Ni2Pd4Cu3 (I4/mmm), element: Ni, hole: whole; r²SCAN, with a whole hole (remark: may be 1 to 2 eV off in a magnet with no gap); first inflection of the Ni K edge with a whole hole: 8340.2 eV; first peak of the Ni K edge with a whole hole: 8358.6 eV; tallest peak of the Ni K edge with a whole hole: 8358.6 eV